With r2SCAN+rVV10, we obtain for RbGe₄Nb₁₆Te₁₆ (space group C2/m) a theoretical density of 6.42 g/cm3, an energy above the lowest-energy combination of other phases of -11 meV atom⁻¹, a cohesive energy of the solid of 5.10 eV atom⁻¹ and a DOS at the Fermi level of 0.11 per eV per atom.